Compound & Space group & Theory & Result \\
\hline
Ca₂B₆O₁₁ (dicalcium hexaborate) & P2₁/c, no. 14 & DFT-r2SCAN & average QTAIM charge of Ca 1.66 e; average QTAIM charge of B 2.43 e; average QTAIM charge of O -1.63 e \\
CdPb₂O₂IBr & Cm, no. 8 & r²SCAN+rVV10 & average QTAIM charge of Pb 1.28 e; average QTAIM charge of Cd 1.13 e; average QTAIM charge of O -1.23 e; average QTAIM charge of I -0.57 e; average QTAIM charge of Br -0.66 e \\
rubidium gold bromide (RbAuBr₆) & P1̄, no. 2 & r²SCAN+rVV10 & average QTAIM charge of Rb 0.86 e; average QTAIM charge of Au 0.53 e; average QTAIM charge of Br -0.23 e \\
calcium nickel tantalum nitride (CaNiTa₂N₄) & Cmcm, no. 63 & DFT-r2SCAN & average QTAIM charge of Ca 1.48 e; average QTAIM charge of Ni 0.42 e; average QTAIM charge of Ta 2.39 e; average QTAIM charge of N -1.67 e \\
Na2TiV2S6 & C2/m & DFT-r2SCAN & average QTAIM charge of Na 0.86 e; average QTAIM charge of Ti 1.87 e; average QTAIM charge of V 1.54 e; average QTAIM charge of S -1.11 e \\
Sn₃CdI₆Br₂ & C2/m, no. 12 & r²SCAN+rVV10 & average QTAIM charge of Cd 0.90 e; average QTAIM charge of Sn 1.06 e; average QTAIM charge of I -0.47 e; average QTAIM charge of Br -0.62 e \\
RhPd3Si4 & Pm & DFT-r2SCAN & average QTAIM charge of Rh -0.83 e; average QTAIM charge of Pd -0.63 e; average QTAIM charge of Si 0.68 e \\
tin tantalum selenide (SnTaSe₂) & C2, no. 5 & DFT-r2SCAN & average QTAIM charge of Sn 0.34 e; average QTAIM charge of Ta 1.51 e; average QTAIM charge of Se -0.93 e \\